an optimally tuned hybrid run on theta-aluminium oxide finished: calculated bandgap energy = 8.41 eV [experiment: band gap 7.4 eV (θ)]
r2SCAN+rVV10 with HSE06 band edges run on Na₂HgO₂(001) deposited on ε-GaSe(0001) finished: valence-band offset (Na₂HgO₂ minus GaSe) = 0.788 eV, conduction-band offset (Na₂HgO₂ minus GaSe) = 1.80 eV